First-principles data

Y2TaPdS6 in P-1 was studied in r2SCAN+rVV10, where its formation energy equals -1.57 eV per atom.
Within r2SCAN+rVV10, orthorhombic Y₃AlSb₄ in Pmn2₁, No. 31 is found to have a formation energy of -1.09 eV per atom.